Calculated properties

Zn2SnS4 in I-42m | PBEsol, with HSE06's band energies | acoustic phonons' share of the holes' resistance, to the nearest 5%: 5 % | momentum relaxation time of holes: 16 fs | hole mobility along c, where the crystal is tetragonal, trigonal or hexagonal: 28 cm²/(V s) | hole mobility from full matrix elements, along the best axis: 28 cm²/(V s) | size of the Seebeck coefficient with 10¹⁸ holes per cm³, by that model: 540 μV/K | holes' density-of-states mass on HSE06's bands: 1.41 mₑ